Simulation summary

GGA-PBEsol run on ordered Ge2.5Si0.5N4 (Pm, No. 6) finished: cell length a = 8.008 angstrom, unit-cell edge length b = 3.067 angstrom, unit cell dimension c = 8.023 angstrom, crystal density = 4.892 g/cm^3, mean distance to the closest neighbouring atom = 1.815 angstrom, β (conventional cell) = 119.9 degrees